1. InGaZnO$_{4}$ quenched into the amorphous state at 270 K ps⁻¹, O vacancy holding two H (charge 0): r2SCAN meta-GGA (remark: not checked against measurements; a learned potential made the glass; with the core hole its sign may differ; some sites include a lasting rearrangement of the glass) initial-state O 1s binding-energy shift (averaged over the O within 4 Å of the defect, relative to the same atoms without it, mean over 8 sites) -0.04 eV, initial-state O 1s binding-energy shift (averaged over the O within 4 Å of the defect, relative to the same atoms without it, lowest of 8 sites) -0.14 eV, initial-state O 1s binding-energy shift (averaged over the O within 4 Å of the defect, relative to the same atoms without it, highest of 8 sites) 0.06 eV, scatter (1σ) of the initial-state O 1s binding-energy shift (among 8 sites, each averaged over the O within 4 Å of the defect, relative to the same atoms without it) 0.09 eV
2. clean adatom-covered Si(111)-(2×2) surface, reaction PH2C(CH3)3(g) → PHC(CH3)3* + H* (dissociative adsorption; PHC(CH3)3 goes to the Si rest atom and H to the Si adatom) at an adatom and the nearest rest atom (bare Si and bare Si), 1.54 nm² cell: r2SCAN+rVV10 zero-point correction to the transition-state energy (relative to the separated reactants) -0.07 eV, zero-point correction to the reaction energy (from the separated reactants to the product) 0.01 eV
3. Ge(110), with one H on each top Ge atom, etch step (*Ge)(*GeH)2GeH + Br(g) → (*Ge)(*GeH)2Ge• + HBr(g) (Br• taking H), 1.36 nm² cell: HSE06-D3(BJ)//r2SCAN+rVV10 (remark: this method missed its lab check on barriers; a barrierless path may exist; a higher saddle may lie on the way; a lower path may exist; its electronic state is in doubt; other bonds change too; semilocal DFT tends to lower or remove radicals' barriers; the etchant has already bound at the start; the saddle may be that of another motion) activation barrier (from the start of the path) 0.73 eV, overall barrier (largest rise from any state to a later one, desorption included) 0.73 eV
4. oxygen interstitial defect in amorphous In-Ga-Zn oxide of metal composition In:Ga:Zn = 3:2:1, at a site where it rests at charge 0 as a peroxide ion, with O bonded to In at 2.11 Å, In at 2.34 Å, In at 2.56 Å, and O bonded to In at 2.17 Å, In at 2.26 Å, In at 2.31 Å, Fermi level at the conduction band minimum, against ½O2: HISS (remark: a learned potential made the glass; not checked against measurements, and a related check on crystals missed; one site in one model; a lower form exists; includes a lasting rearrangement of the glass) formation energy (charge -2) -1.59 eV
5. gas-phase reaction Ni(dmap)2 + CH$_{3}$ → Ni(CH$_{3}$N(CH$_{3}$)CH$_{2}$C(CH$_{3}$)O)(dmap) + CH$_{4}$, dmap: 1-dimethylamino-2-propoxide: transition-state theory with Eckart tunneling on PBE0-D3(BJ)//ωB97X-D3(BJ) (remark: not checked against measurements) log10 of the rate constant in cm³ molecule⁻¹ s⁻¹ (100 °C, high-pressure limit) -13.6, log10 of the rate constant in cm³ molecule⁻¹ s⁻¹ (200 °C, high-pressure limit) -13.4, log10 of the rate constant in cm³ molecule⁻¹ s⁻¹ (300 °C, high-pressure limit) -13.2, log10 of the rate constant in cm³ molecule⁻¹ s⁻¹ (400 °C, high-pressure limit) -13.1
6. a bilayer of BiTeCl (Te-Bi-Cl from the bottom) in AbC AbC stacking, sites lettered from the bottom, anions in capitals: optB86b-vdW (remark: not checked against measurements) electrostatic potential step (vacuum above minus below) -1975.5 mV, interlayer shear mode of rigid layers 14.1 cm-1, interlayer breathing mode of rigid layers 22.6 cm-1
7. amorphous oxide with a metal composition of In:Ga:Zn = 3:1:1, Zn atom (bonded to 4 O at 1.94 to 2.02 Å), defect-free, quenched sample 5: r2SCAN meta-GGA (remark: such values missed their lab check; a learned potential made the glass) quadrupole coupling C_Q of ⁶⁷Zn 24.2 MHz, field-gradient asymmetry η 0.60
8. the reaction Ni(CH3N(CH3)CH2C(CH3)O)* → Ni* + CH3N(CH3)CH2C(CH3)O* on Al-terminated NiAl(100): harmonic transition-state theory on rev-vdW-DF2 (remark: this method missed its lab check on barriers; an earlier saddle may be higher) log10 of the forward rate constant in s⁻¹ (200 °C) 7.1, log10 of the forward rate constant in s⁻¹ (300 °C) 8.0, log10 of the forward rate constant in s⁻¹ (400 °C) 8.6, log10 of the backward rate constant in s⁻¹ (300 °C, per site at unit coverages) 5.1
9. beta-Si$_{3}$N$_{4}$, silver incorporated on the silicon sublattice, charge -2, spin 1/2, about Cs symmetry, nucleus: N with 2 Si at 1.63 to 1.64 Å and 1 Ag at 2.09 Å, 2.09 Å from the atom with the most spin, mean of 2 alike: DD-PBE0 on HSE06 geometries isotropic ¹⁴N hyperfine coupling a 3.51 MHz, axial ¹⁴N hyperfine coupling b (A∥ = a + 2b) 2.32 MHz, quadrupole coupling eQVzz/h of ¹⁴N -0.91 MHz, net spin on the atom (in its Voronoi cell) 0.042 electrons
10. Zr(N(CH3)2)3Cp adsorbed on Si-terminated ZrSi2(021) (axes c < a < b): r2SCAN+rVV10//rev-vdW-DF2 (remark: the same calculation in rev-vdW-DF2 missed its lab check) formation energy (against Zr(N(CH3)2)3Cp(g)) -1.52 eV, formation energy (against Zr(s), CH4(g), NH3(g) and H2(g)) 8.90 eV
11. aqueous [Au(NH2OH)(OH)], linear, singlet, ligand bound by 1 amine N, protonated at O on N; ligand, in any protonation state: hydroxylamine: ωB97M-V/SMD//B3LYP-D4 with no outer waters HOMO energy -9.547 eV, LUMO energy (may be a diffuse state) 1.064 eV, continuum solvation energy -90.1 kJ/mol, dipole moment 8.35 D
12. product complex of the gas-phase ligand exchange PtH(CH3)(cod) + AlH3 → PtH2(cod) + AlH2(CH3), singlet; cod: 1,5-cyclooctadiene: PBE0-D3(BJ)//ωB97X-D3(BJ) (remark: not checked against measurements) enthalpy at 298 K relative to the separated reactants -174.4 kJ/mol
13. stack of ZrO$_{2}$ (monoclinic, (010) orientation) between TiN(001) electrodes with its oxygen content raised by 5.5 atoms/nm², Ti atom (bonded to 2 O at 1.92 to 2.06 Å, 4 N at 2.01 to 2.64 Å and 1 C at 2.08 Å; bonded to the added C; 0.4 Å outside the electrode's outer plane) at C on N's site (in the electrode's outer plane) in a stack: PBEsol ΔSCF on r2SCAN geometries (remark: atoms' shifts narrowly missed their lab check; one small model of the interface) core-level Ti 2p binding-energy shift (relative to the same atom without the defect) -0.22 eV, initial-state part of the Ti 2p shift (relative to the same atom without the defect) -0.35 eV, final-state (screening) part of the Ti 2p shift (relative to the same atom without the defect) 0.13 eV
14. reaction Pt(CH3)3Cp(g) + 8 NH3(g) → Pt(s) + 8 HCN(g) + 15 H2(g): optB88-vdW//rev-vdW-DF2 (remark: this method missed its lab check, putting depositions too far uphill) electronic reaction energy 15.47 eV, reaction free energy with each gas at 1 bar (200 °C) 3.57 eV, reaction free energy with each gas at 1 bar (300 °C) 1.78 eV, reaction free energy with each gas at 1 bar (400 °C) -0.05 eV
15. (101) face of alpha-cristobalite SiO$_{2}$ carrying 4.9 hydroxyls per square nanometre as single silanols, surface O atom (bonded to Si, and to In of the adsorbate; accepting an H bond from O; 0.4 Å below the adsorbate-free surface's top heavy atom) beside the adsorbed product of the step O-InEt2* + O3 → O-InEt(OOOEt)* (earlier: InEt3 binds at O-H and loses Et as C2H6), coverage 0.61 per nm²: PBEsol ΔSCF on r2SCAN+rVV10 geometries (remark: its lab check passed, but had no case like this; the product may have lower forms) core-level O 1s binding energy (from the vacuum level of the adsorbate-free surface, calibrated to one measured line) 536.51 eV, core-level O 1s binding-energy shift (relative to the substrate's own line) -1.43 eV
16. amorphous Ga-Zn oxide (Ga:Zn = 1:5), O atom (of a hydroxyl; neighbours Zn at 1.97 Å (which has 4 O), Zn at 2.04 Å (4 O), Zn at 2.12 Å (5 O); H at 0.987 Å; 0.99 Å from the defect) at interstitial H (charge +1; as a hydroxyl; nearest metals Zn at 2.4 Å, Zn at 2.4 Å, Zn at 2.5 Å, Zn at 2.5 Å and Zn at 2.7 Å), 1 eV broadening, energy scale calibrated to ZnO's measured peak: r2SCAN with a full core hole (remark: such values missed their lab check; a learned potential made the glass) onset of the O K-edge absorption (where the cross-section reaches 0.25 Mb) 533.78 eV, centroid of the O K-edge absorption (over 528 to 548 eV) 539.45 eV, peak energy of the O K-edge absorption (the only peak) 538.1 eV
17. Al(N,N'-dimethylacetamidinate)(CH$_{3}$) on Al-terminated Ni$_{2}$Al$_{3}$(10$\bar{1}$1), Me-amd: N,N'-dimethylacetamidinate: r2SCAN+rVV10//rev-vdW-DF2 (remark: the same calculation in rev-vdW-DF2 missed its lab check) formation energy (against Al(s), CH4(g), NH3(g) and H2(g)) 2.32 eV
18. gaseous AlMe2(OEt), name: ethoxodimethylaluminium: G0W0@ωB97X-D3(BJ)//ωB97X-D3(BJ) (remark: not checked against measurements) binding energy of occupied level 14 (counted from the highest, with levels of like energy grouped) 30.2 eV
19. MgSiO$_{3}$ in non-crystalline form, one He atom, at one cell's bottleneck, in a ring of 3 Mg, 3 Si and 6 O atoms, centred 1.73 Å from the nearest atom of the undisturbed glass, closest contact He to Mg 1.93 Å: r2SCAN+rVV10 (remark: a learned potential made the glass) length of the hop over the barrier 4.4 Å, largest net move of an atom of the glass in the hop over the barrier 0.3 Å, barrier of that single hop from its shallower side (at coarser settings) 0.38 eV, barrier of that single hop from its deeper side (at coarser settings) 1.13 eV
20. baddeleyite (ZrO$_{2}$), complex of gallium incorporated on the zirconium sublattice and fluorine incorporated on the oxygen sublattice, charge +1, spin 1/2, on the O site with 3 Zr at a mean 2.09 Å, about C1 symmetry, nucleus: O with 1 Ga at 2.12 Å and 2 Zr at 2.30 to 2.33 Å, with the most spin: PBEsol on HSE06 geometries (remark: a lower, rearranged state exists) isotropic ¹⁷O hyperfine coupling a -23.8 MHz, axial ¹⁷O hyperfine coupling b (A∥ = a + 2b) -90.1 MHz, quadrupole coupling eQVzz/h of ¹⁷O -8.81 MHz, net spin on the atom (in its Voronoi cell) 0.627 electrons
21. NiSi (Pnma), added Cl atom, having taken the site of one Si, which it pushed off: r2SCAN meta-GGA (remark: not checked against measurements; a lower pair with a displaced host atom isn't counted) formation energy relative to that of Cl's most stable site (extreme Ni-rich limit, where a native defect costs no energy) 3.33 eV, formation energy relative to that of Cl's most stable site (extreme Si-rich limit, where a native defect costs no energy) 1.65 eV, formation energy relative to that of Cl's most stable site (chemical potentials midway between their two extremes) 2.28 eV
22. gas-phase abstraction Ni(EtCp)2 + OH → Ni(cyclo[C(CH2CH2)CHCHCHCH])(EtCp) + H2O: PBE0-D3(BJ) on a saddle from the learned potential OrbMol-v2 (remark: not checked against measurements; DFT didn't confirm this saddle) transition-state electronic energy relative to the separated reactants (doublet path) 27.2 kJ/mol
23. amorphous oxide with a metal composition of In:Ga:Zn = 2:1:3, O atom (bonded to 1 In and 3 Zn; 2.57 Å from the defect) at interstitial H (charge -1; as H on metal; nearest metals Zn at 1.7 Å, Ga at 1.8 Å, In at 2.6 Å, Ga at 3.0 Å and Zn at 3.0 Å): LAK on r2SCAN geometries (remark: such values missed their lab check; a learned potential made the glass; usually not the lowest form at this charge) quadrupole coupling C_Q of ¹⁷O 3.02 MHz
24. wurtzite ZnO (P63mc), Mn on Zn's site, charge 0, spin 5/2, about C3v symmetry, nucleus: O with 4 Zn at 1.97 to 1.99 Å, 3.21 Å from the atom with the most spin: HSE06 hybrid DFT isotropic ¹⁷O hyperfine coupling a -0.59 MHz, axial ¹⁷O hyperfine coupling b (A∥ = a + 2b) -0.39 MHz, quadrupole coupling eQVzz/h of ¹⁷O 0.12 MHz, net spin on the atom (in its Voronoi cell) 0.005 electrons, net p spin on the atom (in its PAW sphere) 0.002 electrons
25. product complex of the gas-phase ligand exchange Ir(acac)(cod) + BCl3 → Ir(cod)Cl + BCl2OC(CH3)(CHC(CH3)(O)), singlet; acac: acetylacetonate, cod: 1,5-cyclooctadiene: ωB97X-D3(BJ) entropy at 298 K and 1 bar relative to the separated reactants -180.2 J/(mol K), Ir-Cl distance (additional bond between the two reactants) 2.47 Å, Ir-Cl Mayer bond order (additional bond between the two reactants) 0.38, total Hirshfeld charge on the first reactant's atoms 0.34 e
26. transition state of the gas-phase addition Mo((CH3)3CN)2(N(CH3)2)2 + N2H4 → Mo((CH3)3CNH)((CH3)3CN)(N(CH3)2)2(NH2NH), singlet path: ωB97X-D3(BJ) H-N distance (breaking bond) 1.32 Å, H-N Mayer bond order (breaking bond) 0.41, Mo-N distance (forming bond) 2.30 Å, Mo-N Mayer bond order (forming bond) 0.67, H-N distance (forming bond) 1.26 Å, H-N Mayer bond order (forming bond) 0.45
27. antimonselite (Sb$_{2}$Se$_{3}$), silicon incorporated on the selenium sublattice, on the 4c site with 3 Sb neighbours at a mean 2.87 Å: HSE06 hybrid DFT (remark: a further charge may be stable) highest stable charge 4 e, lowest stable charge -2 e
28. AlOs (Pm$\bar{3}$m), osmium atoms randomly occupying aluminum lattice sites, 6.1 per 100 lattice sites, or 12% of the Al sites, begun with parallel moments: DFT (PBEsol) (remark: some moments ended antiparallel, which may not be the lowest order; relaxed without spin) mean size of an atom's magnetic moment 0.02 μB, largest size of an atom's magnetic moment 0.98 μB
29. a single Au adatom on hydroxylated α-Al2O3(0001), with 15.3 bridging OH per nm²: transition-state theory on PBEsol with r2SCAN+rVV10's prefactor (remark: the same calculation in r2SCAN+rVV10 missed its lab check on barriers) rate per path of hopping in the second easiest direction (25 °C) 270 s⁻¹, rate per path of hopping in the second easiest direction (100 °C) 27000 s⁻¹, rate per path of hopping in the second easiest direction (250 °C) 5.1e+06 s⁻¹, rate per path of hopping in the second easiest direction (400 °C) 9.3e+07 s⁻¹
30. the aqueous cleavage of the In-N bond of In(OH)F(H2O)-NHIn(OH)2(H2O) (a cluster model of InN) by HF2⁻, 3 further explicit waters, etchant at 1 mol/L, a path on which the metal first binds the new group: r2SCAN-D4/SMD//B3LYP-D4 (remark: this method missed its lab check; includes the metal's uptake of water; the metal may hold too few waters; forms with a further bridge, which can be much lower, were left out) Gibbs energy of the product complex relative to the separated reactants (25 °C) -87.3 kJ/mol
31. a-GaZnO (Ga:Zn = 5:1), O atom (neighbours Ga at 1.82 Å (which has 4 O), Ga at 1.91 Å (5 O), Ga at 2.01 Å (6 O)), defect-free, quenched sample 7, 1 eV broadening, energy scale calibrated to ZnO's measured peak: LAK with a full core hole on r2SCAN geometries (remark: not checked against measurements; a learned potential made the glass) peak cross-section of the O K-edge absorption (1st of 2 peaks) 1.05 Mb, peak cross-section of the O K-edge absorption (2nd of 2 peaks) 0.93 Mb
32. monoclinic Ga$_{2}$O$_{3}$, complex of sulfur incorporated on the oxygen sublattice and nitrogen incorporated on the oxygen sublattice, charge 0, spin 1/2, on the O site with 3 Ga at a mean 1.91 Å and the O site with 3 Ga at a mean 1.87 Å, about C1 symmetry, nucleus: O with 3 Ga at 1.85 to 1.97 Å, 2.64 Å from the atom with the most spin: PBEsol on HSE06 geometries (remark: this charge is never the stable one) isotropic ¹⁷O hyperfine coupling a -19.1 MHz, axial ¹⁷O hyperfine coupling b (A∥ = a + 2b) -14.8 MHz, quadrupole coupling eQVzz/h of ¹⁷O 4.85 MHz, net spin on the atom (in its Voronoi cell) 0.090 electrons